Relaxed structures from a DFT study of an In vacancy near the interface of Al2O3 on In-terminated InP(001)

They can include metastable forms and reference structures, such as a clean host or a free molecule. Learned potentials proposed many of the starting structures, and made any amorphous part.

A periodic cell (Al116H4In111O196P96, charge +1), relaxed in HSE06:
523
Lattice="11.8136 11.8136 0 -11.8136 11.8136 0 0.3338 0.4991 31.6408" pbc="T T T"
In -5.364 5.729 0.015
In -5.374 17.531 0.021
O -3.926 10.836 0.101
O 7.891 10.826 0.123
In -11.268 11.962 0.084
In 0.535 11.964 0.064
In -2.814 14.893 0.145
In -2.813 3.085 0.164
In 2.762 3.326 0.248
In -0.315 6.326 0.181
In 2.772 15.162 0.226
In -0.306 18.16 0.175
In -5.722 11.858 0.434
In 6.091 11.848 0.453
In -2.877 9.243 0.896
In 8.95 9.239 0.924
In -8.844 9.117 0.988
In 2.94 9.103 0.99
P 4.541 4.741 1.603
P 4.546 16.586 1.581
P -1.506 4.677 1.734
P -4.374 13.602 1.708
P 7.443 13.6 1.718
P -1.506 16.491 1.692
P -4.464 7.498 1.791
P 7.338 7.489 1.79
P 1.578 13.541 1.814
P 1.595 1.713 1.863
P 1.367 7.435 1.873
P -1.157 10.784 1.864
P 10.678 10.784 1.886
P 1.395 19.261 1.858
P 4.555 10.638 2.06
P -7.23 10.651 2.058
In 0.062 15.06 3.148
In 0.041 3.208 3.197
In 3.077 6.086 3.234
In -2.819 12.142 3.197
In 8.996 12.132 3.213
In -5.878 15.077 3.182
In 5.94 15.114 3.159
In 3.109 17.934 3.232
In -2.935 6.137 3.303
In 0.05 9.136 3.339
In -2.934 17.921 3.268
In -5.796 9.009 3.377
In 5.99 8.994 3.377
In -8.769 12.157 3.44
In 2.987 12.163 3.396
In 0.117 20.962 3.351
P 1.568 4.636 4.716
P -4.278 10.603 4.703
P 7.515 10.585 4.685
P -1.402 13.64 4.701
P 4.569 13.611 4.738
P 1.583 16.475 4.679
P -1.42 19.434 4.714
P -1.411 1.779 4.76
P -4.405 4.677 4.776
P -7.341 7.623 4.816
P 4.427 7.598 4.805
P -1.446 7.66 4.801
P 1.54 10.596 4.825
P -7.183 13.577 4.843
P -4.402 16.464 4.77
P -10.166 10.566 4.871
In 0.139 18.01 6.144
In 0.067 0.258 6.203
In -2.909 3.204 6.228
In 3.034 3.192 6.234
In 0.084 6.143 6.184
In 5.957 6.14 6.24
In 8.947 9.114 6.196
In 6.017 12.055 6.169
In 0.052 12.17 6.186
In -2.825 15.072 6.207
In 3.064 15.054 6.194
In -5.824 6.186 6.277
In 3 9.119 6.281
In -2.907 9.175 6.295
In -5.723 12 6.292
In -8.662 9.142 6.385
P -1.371 16.575 7.648
P 1.57 1.697 7.702
P 4.514 4.643 7.729
P -1.389 4.659 7.674
P 1.472 7.664 7.717
P 7.439 7.657 7.67
P 4.52 10.606 7.679
P 10.405 10.587 7.682
P 7.448 13.522 7.701
P 1.586 13.571 7.657
P 4.505 16.503 7.714
P 1.566 19.458 7.711
P -4.36 7.689 7.77
P -1.524 10.866 7.794
P -4.102 13.46 7.79
P -7.084 10.536 7.911
In -2.861 6.138 9.13
In -8.769 12.007 9.15
P -2.866 12.121 9.132
In 3.023 12.069 9.142
In 0.075 15.044 9.067
In -2.868 18.021 9.126
In 0.064 3.17 9.157
In 2.994 6.157 9.16
In 5.968 9.12 9.161
In -0.039 9.163 9.188
In 8.927 12.047 9.165
In -5.76 14.986 9.177
In 5.973 15.008 9.169
In 3.016 17.957 9.172
In 0.053 20.922 9.155
In -5.536 9.129 9.59
P -1.512 13.447 10.367
P -1.413 1.706 10.645
P -4.371 4.693 10.626
P 1.48 4.717 10.625
P 4.487 7.619 10.621
P -1.504 7.674 10.643
P -10.296 10.586 10.636
P 1.501 10.603 10.601
P 7.442 10.578 10.643
P 4.475 13.541 10.632
P -7.337 13.562 10.609
P -4.357 16.547 10.604
P 1.491 16.489 10.626
P -1.41 19.449 10.65
P 4.5 19.388 10.673
In -3.335 9.111 11.802
In 2.949 9.073 12.041
In -2.91 14.99 11.975
In 2.932 20.827 12.042
In -2.897 3.214 12.081
In 2.955 3.253 12.085
In -0.011 6.188 12.125
In 5.97 6.175 12.129
In 8.903 9.09 12.112
In -0.091 11.976 12.053
In 11.854 12.042 12.145
In 5.972 12.08 12.096
In 2.94 14.982 12.073
In 0.028 17.943 12.136
In 5.929 17.896 12.175
In -6.075 12.244 12.323
P -1.697 10.486 13.398
P -7.394 10.483 13.5
P 4.434 10.554 13.455
P 1.381 13.543 13.496
P -4.344 13.586 13.542
P 1.5 1.782 13.575
P -1.432 4.654 13.607
P 4.466 4.678 13.565
P -4.363 7.555 13.609
P 7.478 7.599 13.63
P 1.48 7.661 13.59
P 10.348 10.556 13.608
P 7.448 13.576 13.559
P -1.454 16.405 13.56
P 4.425 16.399 13.591
P 1.492 19.427 13.627
In 2.944 12.048 14.863
In -8.82 12.06 14.933
In 2.963 6.138 15.029
In -5.83 9.111 14.975
In -0.183 9.052 14.981
In 5.956 9.183 14.951
In -2.922 12.043 15.021
In 2.972 17.894 15.044
In 0.01 3.206 15.15
In -2.891 6.073 15.143
In 8.9 12.102 15.051
In 5.908 14.947 15.076
In -5.902 15.017 15.068
In -0.009 14.982 15.131
In -2.88 17.869 15.125
In -0.066 20.837 15.107
P 1.291 10.732 16.304
P 4.564 7.606 16.416
P -4.577 10.759 16.447
P 4.577 13.237 16.424
P -7.179 13.283 16.436
P 4.577 19.364 16.435
P 1.388 22.54 16.379
P 7.259 10.767 16.452
P 1.548 4.696 16.578
P -1.46 13.438 16.596
P 10.386 13.47 16.625
P -4.408 16.397 16.62
P 7.4 16.374 16.614
P 1.519 16.475 16.575
P -1.349 7.462 16.681
P -1.344 19.241 16.703
In 2.876 9.126 17.382
In 2.944 20.901 17.441
In -3.034 9.104 17.518
In 8.783 9.094 17.516
In -8.786 14.743 17.652
In 3.015 14.72 17.653
In -5.513 6.41 17.962
In 6.263 6.438 17.951
In 0.27 12.253 18.149
In -3.019 14.762 18.132
In 8.797 14.779 18.148
In 0.287 0.449 18.163
O 1.457 7.94 18.347
O 1.46 19.744 18.351
In 0.465 6.151 18.458
In -5.79 12.137 18.47
In 6.017 12.134 18.457
In 0.455 17.955 18.457
O -4.551 8.096 18.579
O 7.257 8.099 18.576
O 1.481 2.027 18.767
O 1.461 13.828 18.767
O -4.073 13.195 19.139
O 7.737 13.196 19.136
O 4.394 15.106 19.148
O -7.411 15.108 19.152
H -2.227 15.822 19.24
H -2.248 4.028 19.27
O -9.138 10.103 19.297
O 2.658 10.127 19.262
O -3.212 10.207 19.335
O 8.607 10.201 19.335
O 3.327 5.958 19.666
Al 1.295 8.987 19.735
O -7.522 12.47 19.747
O 4.291 12.473 19.744
O 3.33 17.775 19.67
Al 1.294 20.786 19.745
O -6.192 10.243 19.801
O 5.614 10.241 19.795
O 0.651 4.575 19.899
Al -4.697 9.27 19.911
Al 7.113 9.274 19.907
O 0.651 16.387 19.901
O -5.794 17.62 19.945
Al 4.549 4.796 20.002
O -0.404 9.335 20.003
Al 4.546 16.606 19.999
O 6.023 17.61 19.954
O -0.404 21.146 20.003
O -0.333 11.782 20.061
O 11.491 11.779 20.069
Al 1.084 2.901 20.237
Al 1.078 14.71 20.237
Al -1.747 10.632 20.317
Al 10.069 10.631 20.318
Al -7.862 10.82 20.319
Al 3.942 10.821 20.299
O -0.132 6.92 20.604
O -0.13 18.734 20.61
Al -7.473 14.02 20.747
Al 4.34 14.018 20.745
O -0.44 2.446 21.008
Al -3.894 13.215 20.957
Al 7.918 13.213 20.953
O -0.446 14.259 21.007
Al 3.033 6.776 21.14
O 2.235 8.306 21.081
O -5.604 13.973 21.118
O 6.209 13.973 21.119
Al 3.035 18.585 21.147
O 2.229 20.11 21.096
O 2.556 2.91 21.224
O 2.552 14.719 21.223
O -2.332 12.237 21.326
O 9.484 12.238 21.324
Al 0.385 5.473 21.387
O -4.7 8.202 21.371
O 7.114 8.207 21.369
Al 0.387 17.286 21.388
Al -5.662 6.684 21.528
Al 6.152 6.689 21.523
Al -0.883 8.315 21.49
Al -0.883 20.129 21.494
O -2.292 9.506 21.581
O -7.106 15.803 21.585
O 4.703 15.8 21.584
O -2.288 21.324 21.587
O 8.493 14.849 21.69
O -3.321 14.852 21.688
Al -0.484 12.586 21.782
Al 11.333 12.586 21.784
O -8.674 10.624 21.975
O 3.131 10.627 21.958
Al -1.598 3.232 22.136
O 2.05 5.621 22.123
O 4.491 6.877 22.125
O -4.552 11.945 22.143
O 7.263 11.944 22.143
Al -1.599 15.047 22.137
Al -5.164 15.464 22.12
Al 6.652 15.462 22.122
O 2.051 17.43 22.127
O 4.492 18.689 22.132
O 4.236 12.949 22.338
O -7.578 12.951 22.338
O -0.944 4.867 22.397
O -0.943 16.681 22.399
O -10.615 12.697 22.545
O 1.195 12.697 22.542
O -4.941 17.231 22.539
O 6.872 17.228 22.545
Al 3.013 4.055 22.591
O -1.988 7.364 22.628
Al 2.12 9.232 22.61
Al 3.014 15.864 22.59
O -1.99 19.178 22.629
Al 2.121 21.043 22.618
Al -3.384 8.542 22.67
O 0.304 9.025 22.672
Al -3.384 20.358 22.671
O 0.303 20.84 22.677
Al -5.906 12.863 22.818
Al 5.908 12.86 22.818
Al -2.905 11.505 23.008
Al 8.911 11.504 23.007
Al -9.004 12.106 22.997
Al 2.808 12.104 22.99
O -1.007 11.435 23.181
O 10.808 11.437 23.184
O -0.889 2.287 23.457
O -0.89 14.099 23.455
O -5.36 14.466 23.566
O 6.453 14.463 23.567
Al -1.62 6.003 23.651
Al -1.619 17.818 23.651
O 1.564 3.702 23.765
O 2.848 8.081 23.77
O -3.31 9.96 23.842
O 8.504 9.961 23.844
O 1.565 15.513 23.767
O 2.849 19.893 23.778
O 4.098 4.73 23.867
Al 0.978 13.829 23.95
O 4.099 16.54 23.87
Al 0.977 2.018 23.952
Al 3.776 6.543 23.968
O -4.248 7.689 24.02
O 7.563 7.691 24.019
Al -0.082 10.199 23.963
Al 3.777 18.353 23.974
Al -0.082 22.014 23.968
Al -4.641 5.999 24.244
O 1.752 10.31 24.212
O -3.036 12.906 24.161
O 8.78 12.904 24.163
Al -4.639 17.813 24.238
O 1.75 22.123 24.219
O -2.94 16.995 24.447
O -2.94 5.182 24.451
O -9.071 13.016 24.543
O 2.743 13.012 24.54
O -0.148 6.338 24.599
O -5.713 12.234 24.591
O 6.103 12.231 24.594
O -0.147 18.151 24.6
Al -4.538 13.539 24.796
Al 7.278 13.536 24.797
Al 1.133 5.084 24.868
O 5.267 6.829 24.861
Al 1.134 16.897 24.868
O 5.271 18.644 24.86
Al -1.585 13.458 25.116
Al 10.229 13.457 25.119
Al 2.363 8.951 25.234
Al 2.364 20.765 25.241
Al -3.675 8.949 25.284
Al 8.138 8.949 25.285
O 0.201 1.421 25.418
O 2.568 5.936 25.381
O -0.851 9.56 25.408
O 0.201 13.234 25.415
Al -6.835 16.368 25.39
Al 4.981 16.357 25.39
O -5.092 16.565 25.413
O 6.722 16.561 25.416
O 2.569 17.748 25.383
O -0.851 21.374 25.413
O -5.485 9.565 25.592
O 6.329 9.564 25.595
O -2.405 7.585 25.755
O -2.407 19.398 25.755
Al -3.359 4.128 25.912
Al -0.49 7.756 25.871
Al -3.359 15.945 25.909
Al -0.49 19.57 25.873
O -1.656 3.323 25.997
Al -6.436 8.158 26.049
O -1.657 15.139 25.993
Al 5.376 8.157 26.05
Al -5.766 11.242 26.07
Al 6.05 11.241 26.074
Al -8.165 13.204 26.061
Al 3.65 13.197 26.059
O -7.258 14.779 26.134
O 4.559 14.771 26.136
O -4.036 14.307 26.238
O 7.779 14.303 26.239
O 3.694 8.74 26.349
O 1.209 8.307 26.371
O 1.209 20.12 26.377
O 3.696 20.554 26.354
O 0.997 4.279 26.456
O -2.122 12.285 26.504
O 9.693 12.284 26.511
O 0.998 16.093 26.456
O -7.274 11.824 26.752
O 4.541 11.82 26.755
O -3.25 9.724 26.887
O 8.563 9.724 26.889
Al -1.574 10.521 26.88
Al 10.24 10.521 26.885
Al 0.715 0.978 27.002
O 4.459 5.324 27.015
Al 0.715 12.791 26.997
O 4.463 17.133 27.014
Al 2.579 5.085 27.142
Al 2.581 16.896 27.142
O -0.753 6.54 27.208
Al -2.517 6.648 27.241
O 0.215 11.178 27.241
O -0.754 18.356 27.21
Al -2.519 18.465 27.243
O 0.219 22.992 27.247
Al -0.437 3.594 27.255
O -5.283 7.456 27.251
O 6.528 7.457 27.255
O -9.458 13.249 27.311
O 2.357 13.242 27.307
Al -0.438 15.41 27.251
O -3.209 5.058 27.446
O -4.908 12.09 27.42
O 6.907 12.087 27.429
O -3.21 16.873 27.445
Al -3.422 13.113 27.599
Al 8.392 13.112 27.607
Al 2.57 8.087 27.739
Al 2.571 19.899 27.743
Al -7.041 15.461 27.893
Al 4.776 15.458 27.895
O -0.296 2.001 28.06
O 1.9 6.429 28.107
O -0.298 13.815 28.053
O 1.902 18.24 28.109
Al -4.167 8.868 28.249
Al 5.52 6.329 28.27
Al 7.642 8.874 28.252
Al 5.524 18.141 28.267
O 3.033 3.792 28.369
O -1.018 9.432 28.421
O 3.036 15.602 28.366
O -1.02 21.253 28.425
O 4.129 7.553 28.537
Al -6.452 12.183 28.538
Al 5.366 12.177 28.548
O 4.132 19.365 28.538
Al 0.25 6.141 28.563
O -5.728 9.687 28.637
O 6.078 9.685 28.644
O -6.958 13.898 28.636
O 4.858 13.893 28.639
O -5.692 16.446 28.646
O 6.123 16.446 28.65
Al 0.249 17.956 28.564
O -2.99 7.483 28.663
O -2.993 19.3 28.665
O -0.15 4.436 28.832
O 1.981 9.532 28.847
Al 0.39 10.375 28.772
O -3.288 14.508 28.756
O 8.522 14.508 28.758
O -0.155 16.251 28.829
Al 0.391 22.191 28.778
Al -8.775 13.739 28.937
Al 3.04 13.734 28.932
Al -3.966 16.08 28.915
Al 7.85 16.081 28.92
O 1.981 21.345 28.853
O -2.619 12.151 29.054
O 9.198 12.155 29.069
O 3.671 11.948 29.34
O -8.145 11.952 29.335
Al -1.161 13.045 29.426
Al 10.659 13.044 29.438
Al -6.654 8.556 29.564
Al 5.152 8.553 29.57
Al -1.814 8.409 29.674
Al -1.819 20.23 29.676
O -0.35 7.111 29.825
O -3.342 9.556 29.754
O 8.468 9.559 29.756
O -0.35 18.934 29.82
O -5.727 7.089 29.946
O -0.028 11.719 29.906
O -0.02 23.534 29.917
O 6.074 7.082 29.954
Al -8.802 10.507 29.961
Al 3.008 10.503 29.962
Al -3.792 11.217 29.984
Al 8.029 11.219 30.002
O -5.387 12.043 30.03
O 6.431 12.039 30.046
O 1.731 2.156 30.165
Al 0.566 3.504 30.188
O 1.729 13.967 30.15
Al 0.568 15.317 30.18
O -3.71 4.841 30.635
O -3.72 16.65 30.631
O -0.913 2.507 30.74
O -7.653 9.379 30.707
O 4.148 9.369 30.714
O -0.914 14.317 30.729
H 4.292 14.912 30.844
H -7.533 14.886 30.863
O 1.28 4.734 31.229
O 1.284 16.554 31.211
O -1.443 8.457 31.427
O 2.111 10.844 31.429
O -9.686 10.851 31.435
O -1.441 20.281 31.429
